{"compound": "aqueous cleavage of the Si-Si bond of SiF3-SiH2CH3 (a cluster model of carbon-doped silicon) by water", "system": "associative mechanism in pure water, 3 extra explicit H2O, alternative to the lowest-energy path found", "method": "ωB97M-V/SMD//B3LYP-D4", "remark": "this method missed its lab check; a structure keeps a stray imaginary mode", "Gibbs energy barrier at 25 °C (largest rise from the reactants or any minimum reached first) [kJ/mol]": 135.1}
{"compound": "hydrolysis of the Si–O bond in the SiO₂ cluster model Si(OH)₂F-OSi(OH)₃ by H2O in aqueous solution", "system": "in water alone, 1 additional explicit solvent water, associative mechanism", "method": "ωB97M-V/SMD//B3LYP-D4", "remark": "this method missed its lab check", "Gibbs energy barrier at 25 °C (largest rise from the reactants or any minimum reached first) [kJ/mol]": 76.3, "log10 of the Eyring rate per bond in s⁻¹ (25 °C, in pure water)": -0.6}